DFT results

PBEsol+DMFT predicts that the (110) surface of VMnAl2 (space group F-43m) (8.3 Å film) has a largest screened d-shell local moment in the paramagnetic phase of 2.040 μB and a max. instantaneous d moment of 2.731 μB.

PBEsol+DMFT predicts that Ru5Ni3 (space group P-6m2) has a largest screened d-shell local moment in the paramagnetic phase of 0.184 μB and a max. instantaneous d moment of 1.583 μB.

PBEsol+DMFT gives NiZn2O4 (space group Imma) a largest screened d-shell local moment in the paramagnetic phase of 0.283 μB and a max. instantaneous d moment of 1.228 μB.

PBEsol+DMFT gives Ir_Co (next to 8 Co) in Co3Ga (space group Fm-3m) (1/24 substitution) a largest screened d-shell local moment in the paramagnetic phase of 1.693 μB and a max. instantaneous d moment of 1.918 μB.

PBEsol+DMFT predicts that a thin (001)-oriented layer of Mn4Al3 (slab thickness ca. 10 Å, Miller indices {100} in the underlying cubic lattice, Cd substitution at the outermost Al positions) has a largest screened d-shell local moment in the paramagnetic phase of 0.957 μB, a max. instantaneous d moment of 2.263 μB and a quasiparticle mass renormalization of 1.978.

PBEsol+DMFT gives Ta_Mo in Mo3Ir (space group Pm-3n) (16.7% Ta doping) a largest screened d-shell local moment in the paramagnetic phase of 0.143 μB and a max. instantaneous d moment of 1.771 μB.

PBEsol+DMFT gives MnCu3Te4 (space group P-43m) a largest screened d-shell local moment in the paramagnetic phase of 3.180 μB and a max. instantaneous d moment of 3.462 μB.

PBEsol+DMFT predicts that Ti2AlN (space group P63/mmc) has a largest screened d-shell local moment in the paramagnetic phase of 0.087 μB and a max. instantaneous d moment of 1.553 μB.

PBEsol+DMFT gives Nb2Mn3Al (space group P63/mmc) a largest screened d-shell local moment in the paramagnetic phase of 1.223 μB, a max. instantaneous d moment of 2.360 μB and a quasiparticle mass renormalization of 2.372.

PBEsol+DMFT predicts that FeSb2F8 (space group C2/m) has a largest screened d-shell local moment in the paramagnetic phase of 3.925 μB and a max. instantaneous d moment of 3.934 μB.

PBEsol+DMFT predicts that MnPd2Ga (space group P4/mmm) has a largest screened d-shell local moment in the paramagnetic phase of 3.867 μB and a max. instantaneous d moment of 3.958 μB.

PBEsol+DMFT gives Fe6Ga2B (space group P-62m) a largest screened d-shell local moment in the paramagnetic phase of 1.684 μB and a max. instantaneous d moment of 2.255 μB.

PBEsol+DMFT gives Cu_Co (site 3 of 5) in Co5Pt2Ni (space group R3m) (20% Cu doping) a largest screened d-shell local moment in the paramagnetic phase of 1.534 μB and a max. instantaneous d moment of 1.885 μB.

PBEsol+DMFT predicts that TiCo2Si(1 1 0) (space group Fm-3m) (4.0 Å thin film) has a largest screened d-shell local moment in the paramagnetic phase of 0.169 μB, a max. instantaneous d moment of 1.595 μB and a quasiparticle mass renormalization of 1.323.

PBEsol+DMFT predicts that Cl substituting for C in Nb2CN (space group P63/mmc) (1 in 8) has a largest screened d-shell local moment in the paramagnetic phase of 0.085 μB and a max. instantaneous d moment of 1.645 μB.

PBEsol+DMFT predicts that Bi_Ti in Ti6N2O (space group P-31m) (5.56% Bi doping) has a largest screened d-shell local moment in the paramagnetic phase of 0.120 μB and a max. instantaneous d moment of 1.560 μB.

PBEsol+DMFT predicts that the (001) surface of CoNi (space group C2/m) (3.8 Å film) has a largest screened d-shell local moment in the paramagnetic phase of 1.322 μB, a max. instantaneous d moment of 1.766 μB and a quasiparticle mass renormalization of 3.600.

PBEsol+DMFT predicts that Heusler Co2FeSi has a largest screened d-shell local moment in the paramagnetic phase of 2.514 μB and a max. instantaneous d moment of 2.721 μB.

PBEsol+DMFT predicts that Ca2IrRhGa (space group C2) has a largest screened d-shell local moment in the paramagnetic phase of 0.034 μB, a max. instantaneous d moment of 1.061 μB and a quasiparticle mass renormalization of 1.036.

PBEsol+DMFT predicts that o-LuFeO3 has a largest screened d-shell local moment in the paramagnetic phase of 4.656 μB and a max. instantaneous d moment of 4.688 μB.

PBEsol+DMFT gives a neutral O vacancy (5-fold site) in Sr2CrNbO6 (space group C2/m) (30-atom cell) (remark: not the ground state) a largest screened d-shell local moment in the paramagnetic phase of 3.357 μB and a max. instantaneous d moment of 3.510 μB.

PBEsol+DMFT gives FeAg5PdCu2 (space group Fmm2) a largest screened d-shell local moment in the paramagnetic phase of 2.731 μB and a max. instantaneous d moment of 2.827 μB.

PBEsol+DMFT predicts that Rb2VF4 (space group I4/mmm) has a largest screened d-shell local moment in the paramagnetic phase of 2.982 μB and a max. instantaneous d moment of 3.011 μB.

PBEsol+DMFT gives Ru_Al in B2 rhodium aluminide (space group Pm-3m) (6.25% Ru doping) a largest screened d-shell local moment in the paramagnetic phase of 1.363 μB and a max. instantaneous d moment of 1.902 μB.

PBEsol+DMFT predicts that CrPd5Au6 (space group Immm) (remark: not the ground state) has a largest screened d-shell local moment in the paramagnetic phase of 4.461 μB and a max. instantaneous d moment of 4.526 μB.

PBEsol+DMFT gives PdFeOTe (space group P4/nmm) a largest screened d-shell local moment in the paramagnetic phase of 3.115 μB and a max. instantaneous d moment of 3.257 μB.

PBEsol+DMFT gives Ir2CoZn(1 0 0) (space group I-4m2) (7.4 Å thin film) a largest screened d-shell local moment in the paramagnetic phase of 1.054 μB, a max. instantaneous d moment of 1.679 μB and a quasiparticle mass renormalization of 1.869.

PBEsol+DMFT predicts that Mn2Pd3Au6(0 0 1) (space group C2/m) (9.8 Å thin film) has a largest screened d-shell local moment in the paramagnetic phase of 4.095 μB and a max. instantaneous d moment of 4.163 μB.

PBEsol+DMFT gives Pb_Nb in A15 Nb3Pt (8.33% Pb doping) a largest screened d-shell local moment in the paramagnetic phase of 0.160 μB and a max. instantaneous d moment of 1.744 μB.

PBEsol+DMFT predicts that LaScRhSi2(1 0 0) (space group I-4m2) (4.2 Å thin film) has a largest screened d-shell local moment in the paramagnetic phase of 0.037 μB, a max. instantaneous d moment of 1.179 μB and a quasiparticle mass renormalization of 1.020.

PBEsol+DMFT predicts that Ru3OsTe4Se4 (space group C2/m) has a largest screened d-shell local moment in the paramagnetic phase of 0.030 μB and a max. instantaneous d moment of 1.362 μB.

PBEsol+DMFT gives double perovskite MgLa2RhO6(0 1 0) (11.2 Å thin film) a largest screened d-shell local moment in the paramagnetic phase of 0.773 μB and a max. instantaneous d moment of 1.394 μB.